Calculated properties

Within r2SCAN, perfect 60° dislocation with an interstitial Co at its core, in Si (silicon) (space group Fd-3m) (Burgers vector 1/2⟨110⟩, line along ⟨110⟩, glide plane (111), core structure: glide set, with a 5/7 ring and its core atoms paired along the line, one defect per 15.4 Å of line) (remark: this method missed its lab check) is found to have a binding energy to the dislocation (positive if they attract, charge 0) of 0.72 eV.
Within PBEsol on HSE06 geometries, a complex of sulfur incorporated on the carbon sublattice and magnesium incorporated on the silicon sublattice (S_C–Mg_Si) in 4H-silicon carbide (4H polytype, charge +1, spin 1/2, on the quasi-cubic site of C and the quasi-cubic site of Si, about C1 symmetry, nucleus: Si with 4 C at 1.85 to 1.89 Å, 1.85 Å from the atom with the most spin) (remark: the isotropic part lacks core polarization) is found to have an isotropic ²⁹Si hyperfine coupling a of 16.5 MHz and an axial ²⁹Si hyperfine coupling b (A∥ = a + 2b) of -1.42 MHz.
Within r²SCAN+rVV10, Sb-substituted 2H-MoSe2 (P63/mmc, 2.08% of Se replaced, N_Sb = 6.7×10²⁰ cm⁻³) (bulk layered crystal, periodic array of neutral dopants, at the undoped r2SCAN+rVV10 lattice) (remark: not checked against measurements; rough, as the carriers share unlike valleys) is found to have a mean linear lattice strain if the cell were freed of 0.033 %, a lattice strain along c if the cell were freed of -0.404 %, a lattice strain perpendicular to c if the cell were freed of 0.252 %, a linear lattice strain per dopant density of 0.49 Å³ and a computed change in the band gap from the dopants' lattice strain alone of -0.024 eV.
Within harmonic transition-state theory on rev-vdW-DF2, the reaction CH2CHNH2* → CHCHNH2* + H* on Ni/Si-terminated NiSi(010) (axes b < a < c) (remark: this method missed its lab check on barriers) is found to have a log10 of the forward rate constant in s⁻¹ (200 °C) of -1.6, a log10 of the forward rate constant in s⁻¹ (300 °C) of 1.0, a log10 of the forward rate constant in s⁻¹ (400 °C) of 2.9, a log10 of the backward rate constant in s⁻¹ (300 °C, per site at unit coverages) of 5.1 and a log10 of the reaction probability per collision from the gas (300 °C) of 0.0.
A complex of germanium incorporated on the lanthanum sublattice and germanium incorporated on the lanthanum sublattice (Ge_La–Ge_La) in hexagonal lanthanum oxide (charge -1, spin 1/2, about C1 symmetry, nucleus: Ge with 3 O at 1.78 to 1.82 Å, part of the defect and with the most spin) was studied in PBEsol on HSE06 geometries (remark: this charge is never the stable one), where its quadrupole coupling eQVzz/h of ⁷³Ge equals 15.9 MHz and its net spin on the atom (in its Voronoi cell) equals 0.451 electrons.
surface-bound Si(CH3)3(N(C(CH3)(NCH3))(CH3)) splitting into surface-bound Me-amd and Si(CH3)3 on Ni(111) (Me-amd: N,N'-dimethylacetamidinate) was studied in harmonic transition-state theory on r²SCAN+rVV10//rev-vdW-DF2 (remark: the same calculation in rev-vdW-DF2 missed its lab check on barriers), where its log10 of the forward rate constant in s⁻¹ (200 °C) equals 2.4, its log10 of the forward rate constant in s⁻¹ (300 °C) equals 4.2, its log10 of the forward rate constant in s⁻¹ (400 °C) equals 5.6, its log10 of the backward rate constant in s⁻¹ (300 °C, per site at unit coverages) equals -3.5 and its log10 of the reaction probability per collision from the gas (300 °C) equals -1.2.
Within rev-vdW-DF2, the band of the C-O stretch of CO bonded to Mo (the higher in wavenumber of 2 such; one mode per cell) at the reacting site after the step Mo(CO)6 → Mo(CO)5* + CO* on clean Cu(111) (0.9 nm² cell) (remark: such values missed their lab check in r2SCAN+rVV10; the product may have lower forms) is found to have a harmonic wavenumber of 2049 cm-1.
Within r2SCAN, a Zn atom (bonded to 3 O; 3.96 Å from the defect) at interstitial H (charge -1; as a hydroxyl; nearest metals Zn at 2.5 Å, In at 2.6 Å, Zn at 2.9 Å, In at 2.9 Å and Zn at 3.4 Å) in amorphous 1:1:4 indium-gallium-zinc oxide (remark: not checked against measurements; a learned potential made the glass; metals trap two of the electrons, and in HSE06 such forms are almost never as stable as charge +1; includes a lasting rearrangement of the glass; without the cell's charged background, about 0.2 eV higher per unit of positive charge; with the core hole its sign may differ) is found to have an initial-state Zn 1s binding-energy shift (relative to its element's mean in the defect-free film) of 0.61 eV and an initial-state Zn 1s binding-energy shift (relative to the same atom without the defect) of 0.17 eV.
Within B2GP-PLYP-D3(BJ)//ωB97X-D3(BJ), the gas-phase dissociative electron attachment e⁻ + NiMe2(cod) → NiMe(cod) + CH3⁻ (cod: 1,5-cyclooctadiene) (remark: not checked against measurements; spin-contaminated) is found to have a thermochemical threshold energy at 0 K of 2.46 eV.
Within transition-state theory with Eckart tunneling on ωB97M-V//ωB97X-D3(BJ), the gas-phase protolysis MoBr4 + (CH3)2NNH2 → Mo(CH3N(CH3)NH)Br3 + HBr (remark: this method missed its lab check on rates; overstated, as the saddle lies below the reactants) is found to have a log10 of the reaction probability per collision (100 °C, high-pressure limit) of -3.2, a log10 of the reaction probability per collision (200 °C, high-pressure limit) of -3.7, a log10 of the reaction probability per collision (300 °C, high-pressure limit) of -4.0 and a log10 of the reaction probability per collision (400 °C, high-pressure limit) of -4.2.
A surface Ge atom (bonded to 3 Ge, and to Cl of the adsorbate; 0.7 Å below the adsorbate-free surface's top heavy atom) beside intact adsorbed Si2Cl6 on bare Ge(100) p(2×2) surface with tilted dimers (coverage 0.78 per nm²) was studied in r²SCAN on r²SCAN+rVV10 geometries (remark: at best metastable, as a reacted form is lower), where its Bader charge of Ge (ground state) equals 0.23 e and its Bader charge of Ge (with the core hole, counting its charge) equals -0.03 e.
Within r²SCAN+rVV10, the ligand transfer F* + SiF2Cl2 → Cl* + SiF3Cl, which hands Cl to a top Zn atom (originally bonded to 4 F and 1 O) on fluorinated wurtzite ZnO(10-10), with 11.9 F per nm² (1.34 nm² cell) (remark: this method missed its lab check on barriers; the surface is metastable, as it has a lower form) is found to have an activation barrier (from the adsorbed state) of 0.39 eV, a transition-state energy (relative to the separated reactants) of -0.11 eV, a reverse barrier (from the adsorbed products) of 1.44 eV and an overall barrier (largest rise from any state to a later one, desorption included) of 0.45 eV.
A complex of magnesium incorporated on the aluminum sublattice and calcium incorporated on the aluminum sublattice (Mg_Al–Ca_Al) in wurtzite aluminum nitride (charge -1, spin 1/2, about Cs symmetry, nucleus: Al with 4 N at 1.86 to 1.89 Å, 1.86 Å from the atom with the most spin, mean of 2 alike) was studied in DD-PBE0 on HSE06 geometries (remark: the isotropic part lacks core polarization), where its isotropic ²⁷Al hyperfine coupling a equals -29.1 MHz and its axial ²⁷Al hyperfine coupling b (A∥ = a + 2b) equals 0.99 MHz.
Within r2SCAN, BeSe (beryllium selenide) (space group F-43m) (in shear on (111) along [1-10], other stresses relaxed) is found to have a volume change (at 21% shear strain) of -0.3 %, a volume change (at 24.5% shear strain) of -0.5 %, a volume change (at 28% shear strain) of -0.8 %, a volume change (at 31.5% shear strain) of -1.1 %, a volume change (at 35% shear strain) of -1.3 % and a volume change (at 36.8% shear strain) of -1.3 %.
the protolysis of Ta(N(CH3)2)5 by H2O2 in the gas phase, giving Ta(N(CH3)2)4(OOH) and HN(CH3)2 was studied in transition-state theory with Eckart tunneling on ωB97M-V//ωB97X-D3(BJ) (remark: this method missed its lab check on rates; part of the path wasn't followed, so the barrier may be higher; overstated, as the saddle lies below the reactants), where its log10 of the rate constant in cm³ molecule⁻¹ s⁻¹ (100 °C, high-pressure limit) equals -10.5, its log10 of the rate constant in cm³ molecule⁻¹ s⁻¹ (200 °C, high-pressure limit) equals -11.5, its log10 of the rate constant in cm³ molecule⁻¹ s⁻¹ (300 °C, high-pressure limit) equals -12.1 and its log10 of the rate constant in cm³ molecule⁻¹ s⁻¹ (400 °C, high-pressure limit) equals -12.5.
Within DD-r²SCAN, rhenium incorporated on the indium sublattice (Re_In) in bixbyite indium oxide (on the In site with 6 O neighbours at a mean 2.18 Å, net spin 2 μB at charge +2 and 3 μB at charge +1, in a metastable form at charge +2) (remark: the host also self-traps holes; such values missed their lab check) is found to have an emission width at 0 K (hole capture at charge +1) of 0.50 eV.
Zirconium incorporated on the gallium sublattice (Zr_Ga) in zinc-blende gallium phosphide (space group F-43m) (net spin 1 μB at charge 0 and 2 μB at charge -1) was studied in r2SCAN, where its mass-weighted displacement ΔQ between the charge states (0/-1) equals 0.98 amu^½ Å and its largest displacement of an atom between the charge states (0/-1) equals 0.03 Å.
Within TASK on r²SCAN geometries, 4H-SiC:Te (P63mc, 0.781% of C sites, [Te] = 3.8×10²⁰ cm⁻³) (periodic array of neutral dopants, site beside 4 Si (hexagonal), at the undoped r2SCAN lattice, site symmetry m, no spin-orbit coupling) (remark: not checked against measurements; another form is close in energy, and other methods may prefer it; other states lie between the host-like edges) is found to have a computed gap between the doped cell's filled and empty bands (at the sampled k-points) of 0.545 eV.
Within r²SCAN+rVV10//rev-vdW-DF2, the reaction Ir(PF3)* → Ir* + PF3* on Si-terminated IrSi(011) (axes b < a < c) precovered with 10.2 P per nm² (1.57 nm² cell) (remark: this method puts whole depositions too far uphill; the surface itself rearranges; the layer rearranges into a higher form than its reference, and a lower one may exist; an adsorbed state may be short-lived) is found to have a reaction energy (each species adsorbed separately) of 1.41 eV.
Within PBEsol on r²SCAN+rVV10 geometries, a free-standing (011) film of 8 cation layers cut from polar orthorhombic (Pca21) Hf0.5Zr0.5O2 (polar axis c, Hf and Zr in alternate planes, with 2 × (F⁻ added on the positive face and O replaced by F on the negative face) per 37 Å² cell) (remark: not checked against measurements; it may have no barrier to the lower form; only metastable) is found to have a vacuum level at the polarization's positive face minus that at its negative face of 0.20 eV.
Within HSE06, sodium on a lattice site (Na_C) in diamond (carbon) (charge 0, spin 3/2, about Td symmetry, nucleus: C with 4 C at 1.52 to 1.55 Å, 2.28 Å from the atom with the most spin, mean of 12 alike) is found to have a principal ¹³C hyperfine value (smallest in size) of 10.4 MHz, a principal ¹³C hyperfine value (middle in size) of 10.4 MHz, a principal ¹³C hyperfine value (largest in size) of 15.2 MHz and a core-polarization part of the isotropic ¹³C hyperfine coupling of -1.35 MHz.
Within r²SCAN+rVV10, the reaction Zn-O + NH3 → Zn-NH2 + H-O of one molecule with one Zn-O bond in amorphous InGaZnO4 (at one 1.95 Å bond picked for a low transition state and for a low product, with the attacked Zn bonded to 4 O, and the leaving O to 2 Zn, 1 Ga and 1 In at angles of 90°, 104° and 157° to the bond) (remark: a learned potential made the glass; other bonds change too; the attacked bond doesn't fully break) is found to have a zero-point correction to the reaction energy (from the free gas and the empty glass) of 0.09 eV.
Within LAK on r²SCAN geometries, an O atom (bonded to 1 Ga and 3 Zn; 3.15 Å from the defect) at interstitial H (charge +1; as a hydroxyl; nearest metals In at 2.7 Å, In at 2.8 Å, Zn at 2.8 Å, Zn at 2.8 Å and Ga at 3.1 Å) in amorphous 2:1:3 indium-gallium-zinc oxide (remark: such values missed their lab check; a learned potential made the glass; includes a lasting rearrangement of the glass) is found to have a quadrupole coupling C_Q of ¹⁷O of 3.12 MHz.
He bound to the Ni vacancy in NiAl (nickel monoaluminide) (space group Pm-3m) (He next to 8 Al and 6 Ni) was studied in r2SCAN, where its shortest He-Al distance equals 2.48 Å, its shortest He-Ni distance equals 2.90 Å and its distance of He from the nearest ideal Ni site (a vacated one) equals 0.00 Å.